Calculations on Y3Cu2Al7 (R-3m, No. 166) with r²SCAN yield a surface energy of the lowest termination of the easiest face of 1.35 J/m².
With r²SCAN, we obtain for Ta4N5 (I4/m, No. 87) a surface energy of the lowest termination of the easiest face of 1.48 J/m².
With GGA-PBEsol, we obtain for HfTiAl (P63/mmc, No. 194) a surface energy of the lowest termination of the easiest face of 1.94 J/m² and a work function of the lowest termination of the easiest face of 4.39 eV.
Calculations on Mn3Al2Ge (C2/m) with r²SCAN yield a surface energy of the lowest termination of the easiest face of 0.99 J/m² and a work function of the lowest termination of the easiest face of 4.29 eV.
With r²SCAN, we obtain for HfCrSi (Pnma, No. 62) a surface energy of the lowest termination of the easiest face of 2.14 J/m² and a work function of the lowest termination of the easiest face of 4.71 eV.
With r²SCAN, we obtain for Ti4MnBi2 (I4/mcm, No. 140) a surface energy of the lowest termination of the easiest face of 0.54 J/m² and a work function of the lowest termination of the easiest face of 4.57 eV.
With r²SCAN, we obtain for ThPd5Al2 (I4/mmm) a surface energy of the lowest termination of the easiest face of 1.22 J/m² and a work function of the lowest termination of the easiest face of 3.54 eV.
With r²SCAN+rVV10, we obtain for HgSn3SbAs (P21/m) a surface energy of the lowest termination of the easiest face of 0.44 J/m² and a work function of the lowest termination of the easiest face of 4.45 eV.
Calculations on CaPtGe2 (Immm) with r²SCAN yield a surface energy of the lowest termination of the easiest face of 0.92 J/m².
With r²SCAN, we obtain for Zr2GeAs3 (P-4m2, No. 115) a surface energy of the lowest termination of the easiest face of 0.66 J/m² and a work function of the lowest termination of the easiest face of 4.90 eV.
With r²SCAN, we obtain for U3Pt3Sn4 (I-43d, No. 220) a surface energy of the lowest termination of the easiest face of 0.89 J/m² and a work function of the lowest termination of the easiest face of 4.34 eV.
Calculations on Sc4As3S (Cmmm, No. 65) with r²SCAN yield a surface energy of the lowest termination of the easiest face of 0.70 J/m² and a work function of the lowest termination of the easiest face of 3.25 eV.
Calculations on Ta3GaSi (Cmmm, No. 65) with r²SCAN yield a surface energy of the lowest termination of the easiest face of 1.62 J/m² and a work function of the lowest termination of the easiest face of 4.48 eV.
With r²SCAN, we obtain for Hf4GaC2 (Cmcm) a surface energy of the lowest termination of the easiest face of 1.86 J/m² and a work function of the lowest termination of the easiest face of 4.01 eV.
Calculations on Zr6As2O (C2/m, No. 12) with r²SCAN yield a surface energy of the lowest termination of the easiest face of 1.46 J/m² and a work function of the lowest termination of the easiest face of 3.75 eV.
With r²SCAN, we obtain for La4Ru (I41/amd, No. 141) a surface energy of the lowest termination of the easiest face of 0.65 J/m² and a work function of the lowest termination of the easiest face of 2.69 eV.
Calculations on ZrTaP (Pnma) with r²SCAN yield a surface energy of the lowest termination of the easiest face of 1.87 J/m².
With r²SCAN+rVV10, we obtain for W3Mo (Fm-3m, No. 225) a surface energy of the lowest termination of the easiest face of 3.45 J/m² and a work function of the lowest termination of the easiest face of 4.67 eV.
With r²SCAN, we obtain for KCd2Ge2 (I4/mmm, No. 139) a surface energy of the lowest termination of the easiest face of 0.31 J/m² and a work function of the lowest termination of the easiest face of 1.89 eV.
Calculations on Hf2GaSb3 (P-4m2, No. 115) with r²SCAN+rVV10 yield a surface energy of the lowest termination of the easiest face of 0.98 J/m² and a work function of the lowest termination of the easiest face of 4.67 eV.
Calculations on Sc5Ru4Au (P4/mmm, No. 123) with GGA-PBEsol yield a surface energy of the lowest termination of the easiest face of 1.00 J/m² and a work function of the lowest termination of the easiest face of 2.95 eV.
With r²SCAN, we obtain for TiTa2B2 (P4/mbm, No. 127) a surface energy of the lowest termination of the easiest face of 2.65 J/m².
With r²SCAN+rVV10, we obtain for antiperovskite La3InC a surface energy of the lowest termination of the easiest face of 0.69 J/m² and a work function of the lowest termination of the easiest face of 2.94 eV.
With r²SCAN+rVV10, we obtain for Cu2GeTe2Se (Imm2, No. 44) a surface energy of the lowest termination of the easiest face of 0.43 J/m² and a work function of the lowest termination of the easiest face of 4.66 eV.